DFT results

With r²SCAN + Boltzmann transport with a constant mean free path, we obtain for cubic CaCu4In (F-43m) (r2SCAN-optimized geometry) (remark: this method missed its lab check; the mean Hall coefficient's sign depends on the scattering that is assumed) an ordinary RH at 295 K (low-field limit, negative if electron-like) of 0.052 ×10⁻¹⁰ m³/C.
With PBEsol + Boltzmann transport with a constant relaxation time, we obtain for monoclinic BiRe2O6 (C2/c) (crystal structure from r²SCAN, cell edges b, c, a in order of increasing length) (remark: the same calculation in r2SCAN missed its lab check on Hall coefficients for a constant mean free path; so anisotropic that a polycrystal's value can lie far from the mean) an ordinary RH at 295 K (low-field limit, directional average, negative if electron-like) of -4.85 ×10⁻¹⁰ m³/C.